Simulation summary

rev-vdW-DF2 predicts that CH₃C(CH₂)CH₃(ads) → CH₃C(CH)CH₃(ads) + H(ads) on the Ru(0001) surface (remark: this method missed its lab check) has a barrier height from the adsorbed reactant to the transition state of 0.24 eV and a transition-state energy relative to the gas-phase reactant of -1.24 eV.

optB88-vdW//rev-vdW-DF2 gives the reaction Mo(CH2CHCH2)Cp(CO)2* → Mo(cyclo[CCHCHCHCH])(CH2CHCH2)(CO)2* + H* on Mo(110) precovered with 11.4 H per nm² (1.75 nm² cell) (remark: the same calculation in rev-vdW-DF2 missed its lab check on clean surfaces' barriers; an adsorbed state may be short-lived) a barrier height from the adsorbed reactant to the transition state of 1.84 eV.